Calculated properties

| Compound | Case | Method | Remark | Result |
|---|---|---|---|---|
| AlN(0001) with 75% of a monolayer of F, counted per top Al atom | recoil ejection of AlF from the surface, outward-normal kick to the whole AlF group incl. shared ligands, 3 Al-N, 1 Al-F and 1 F-Al bonds to the surface, Al 1.69 Å below the highest atom, 1.00 nm² cell, 0 K | HSE06 on r2SCAN geometries | not checked against measurements | frozen-atom removal energy (to take neutral AlF far away with every atom frozen) 11.74 eV |
| Cl-substituted α-quartz SiO2(0001) (9.7 geminal silanols nm⁻² before, 6.3 nm⁻² OH → Cl) | recoil ejection of SiCl2 from the surface, outward momentum normal to the surface imparted to the entire SiCl2 moiety, attached via 2 Si–O bonds with its Si lying 3.86 Å beneath the topmost atom, 1.44 nm² simulation cell, 0 K | r2SCAN+rVV10 on r2SCAN geometries | not checked against measurements | frozen-atom removal energy (to take neutral SiCl2 far away with every atom frozen) 10.65 eV |